DFT results

compound & symmetry & case & method & volume [Å³ per atom] \\
\hline
GeCu$_{2}$O$_{4}$ & Fddd & - & HISS & 10.6 \\
chalcopyrite cadmium silicon phosphide & - & - & BLYP & 23.1 \\
Ba$_{2}$AuIn$_{3}$ & Cm & - & CHGNet 0.3.0 (machine-learned potential) & 32.2 \\
NbV$_{2}$ & I4$_{1}$/amd & - & HISS & 14.7 \\
ordered In$_{0.6}$Al$_{0.4}$P$_{0.4}$As$_{0.6}$ & R3m & (0001)-plane biaxial strain: -1% & GFN1-xTB (tight binding) & 24.4 \\
CaAuF5 & P-1 & - & SevenNet-l3i5 (machine-learned potential) & 18.3 \\
LaCO$_{3}$F & P-62m & - & r2SCAN+D3(BJ)-ATM & 12.4 \\
MgRh$_{2}$NiC & P4/mmm & - & LDA & 12.0 \\
Zr$_{2}$HfC$_{3}$ & Immm & - & PET-MAD-S 1.6 (machine-learned potential) & 12.9 \\
MgScNS & P4/mmm & - & LDA & 13.7 \\
ordered GaAs$_{0.8}$Sb$_{0.2}$ & R3m & - & HISS+SOC & 23.6 \\
SrCa4Mg & P4/mmm & - & GAM & 40.0 \\